DFT results

Q: What does ωB97M-V//ωB97X-D3(BJ) give for the electron-attachment-induced cleavage of vapor-phase C₂F₂ into neutral C₂F and the atomic fluorine anion (parent molecule: difluoroacetylene) (remark: not checked against measurements)?
A: The thermochemical threshold energy at 0 K is 2.01 eV.

Task: estimate the ωB97M-V//ωB97X-D3(BJ) result for the gas-phase EI fragmentation pathway YCl₂ + e⁻ → YCl + Cl⁺ + 2e⁻ (remark: not checked against measurements).
Answer: thermochemical threshold energy at 0 K 17.85 eV

Q: What does r2SCAN give for an O vacancy with added F near the interface of amorphous HfO2 on amorphous InGaZnO4 (1.9 Å into the amorphous HfO2 from interface 1) (remark: one site in one model; includes a wider rearrangement of the stack; a lower structure may be missing; not checked against measurements)?
A: The passivation reaction energy (negative if exothermic) exchanging atoms with F2 molecules (Fermi level at mid-gap of amorphous InGaZnO4) is -2.78 eV and the passivation reaction energy (negative if exothermic) from HF, releasing 1/2 H2 (Fermi level at mid-gap of amorphous InGaZnO4) is 0.04 eV.

Q: What does RPBE give for a hydrogen interstitial defect in NiSi₂ (Fm3̄m) (remark: not checked against measurements; the real crystal may never be dilute in its defects)?
A: The formation energy relative to that of H's most stable site (extreme Ni-rich limit, where a native defect costs no energy) is 0.71 eV, the formation energy relative to that of H's most stable site (extreme Si-rich limit, where a native defect costs no energy) is 0.58 eV and the formation energy relative to that of H's most stable site (chemical potentials midway between their two extremes) is 0.38 eV.

Q: What does r2SCAN give for polar orthorhombic (Pca21) Hf0.5Zr0.5O2 with Al on 12.5% of the cation sites, Si on 6.25% of the cation sites and compensating vacancies on 3.12% of the O sites (stress-free, one quasi-random Hf13Zr13Al4Si2O62 cell) (remark: not checked against measurements; the polar phase is strongly distorted)?
A: The mean optical permittivity is 4.54.

Task: estimate the rev-vdW-DF2//r2SCAN+rVV10 result for the reaction [C5H7O2]* + Hf(NMe2)4 → NMe2* + [C5H7O2]Hf(NMe2)3* (Hf(NMe2)4 = tetrakis(dimethylamido)hafnium) at a full inhibitor layer of acetylacetone (enol) (bound by Hacac + OH* → C5H7O2* + H2O; 3.6 per nm²) on amorphous Al2O3 with 7.2 OH per nm² (1.11 nm² cell) (remark: not checked against measurements; a higher saddle may lie on the way; from a constrained structure, not a true saddle; one patch of a glass that a learned potential made; the slab has a lower form).
Answer: transition-state energy (relative to the separated reactants) 1.05 eV and activation barrier (from the adsorbed state) 1.63 eV

Task: estimate the HSE06 result for oxygen vacancy near the HfO₂/Si(001) interface (within the amorphous HfO₂ layer, 0.3 Å from its boundary with the upper (001) face of Si (interface 1), 1 Hf and 2 Si in the site's first coordination shell) (remark: one site in one model; one charge is only metastable; the defect moves or rebonds away from this site; a nearby site is lower; a lower structure may be missing; this method missed its lab check).
Answer: transition level above valence band of Si (+2/0) -0.21 eV, transition level below conduction band of Si (+2/0) 1.34 eV, transition level above valence band of amorphous HfO2 (+2/0) 1.97 eV and transition level below conduction band of amorphous HfO2 (+2/0) 3.58 eV

Task: estimate the LAK ΔSCF on r2SCAN geometries result for an In atom (with a share of the trapped electrons; neighbours O at 2.11, 2.18, 2.49 and 2.52 Å; nearest metal Ga at 2.72 Å; 3.25 Å from the defect) at interstitial H (charge -1; as a hydroxyl; nearest metals Ga at 2.6 Å, Zn at 2.6 Å, Zn at 2.7 Å, In at 3.0 Å and Ga at 3.2 Å) in non-crystalline InGaZnO₄ (remark: not checked against measurements; a learned potential made the glass; it may ionize in a larger cell; metals trap two of the electrons, and in HSE06 such forms are almost never as stable as charge +1; includes a lasting rearrangement of the glass; without the cell's charged background, about 0.2 eV higher per unit of positive charge).
Answer: core-level In 3d binding-energy shift (relative to its element's mean in the defect-free film) -0.75 eV

Q: What does RPBE + Boltzmann transport with electron-phonon scattering give for L12 ZrIr₃ (remark: the same calculation in r2SCAN missed its lab check on Hall coefficients for a constant mean free path)?
A: The ordinary weak-field Hall coefficient at 295 K (negative if electron-like) is 3.83 ×10⁻¹⁰ m³/C and the phonon-limited Hall mobility at 295 K is 35 cm²/(V s).

Task: estimate the LDA result for antipolar Pbca-ZrO₂ with 6.25% of the host cations replaced by yttrium and 1.56% of the oxygen sites left vacant to compensate (epitaxial constraint: polar phase (001), biaxial strain 0%, orientation of lowest energy for this phase, 1 SQS, Zr₃₀Y₂O₆₃) (remark: not checked against measurements).
Answer: energy relative to the polar Pca21 film -7.4 meV per formula unit

Q: What does r2SCAN-D4//ωB97X-D3(BJ) give for the gas-phase dissociation SnCl3(dmae) → SnCl2(dmae) + Cl (dmae: 2-dimethylaminoethoxo) (remark: not checked against measurements)?
A: The bond dissociation energy at 0 K is 3.54 eV.

Q: What does r2SCAN+rVV10 give for V(NEtMe)4 adsorbed on α-cristobalite SiO2(101) with 4.9 single silanols per nm² (coverage 0.61 per nm², intact) (remark: this method missed its lab check)?
A: The adsorption energy (negative if bound) is -1.08 eV.

Task: estimate the LDA result for polar orthorhombic (Pca21) HfO2 with Ba on 6.25% of the cation sites and compensating vacancies on 3.12% of the O sites ((001) film at +2% biaxial strain, one quasi-random Hf30Ba2O62 cell) (remark: not checked against measurements).
Answer: mean static permittivity (at fixed strain) 24.1, static permittivity normal to the film (at fixed strain) 24.6, mean optical permittivity 5.09, static permittivity along the long axis a (at fixed strain) 22.2, static permittivity along b (at fixed strain) 25.4 and static permittivity along the polar axis c (at fixed strain) 24.6

Q: What does transition-state theory on r2SCAN-D4//PBE0-D3(BJ) give for the gas-phase reaction SiMe3(NiPr2) → SiMe3(NHiPr) + propene (remark: not checked against measurements)?
A: The log10 of the high-pressure rate constant in s⁻¹ (200 °C) is -16.8, the log10 of the high-pressure rate constant in s⁻¹ (300 °C) is -11.5 and the log10 of the high-pressure rate constant in s⁻¹ (400 °C) is -7.8.

Q: What does optB88-vdW//rev-vdW-DF2 give for splitting of Al(CH₂CHCH₂)(C₂H₅)₂* into Al(CH₂CHCH₂)(C₂H₅)* + C₂H₅* on the mixed aluminum/nickel-terminated NiAl(110) surface (remark: the same calculation in rev-vdW-DF2 missed its lab check)?
A: The activation barrier from the adsorbed reactant is 0.37 eV and the energy of the transition state relative to the gas-phase reactant is -1.10 eV.

Task: estimate the ωB97M-V//ωB97X-D3(BJ) result for the gas-phase reaction TiCl₂Br⁻ → TiCl₂ + Br⁻ (remark: not checked against measurements).
Answer: dissociation energy at 0 K 2.68 eV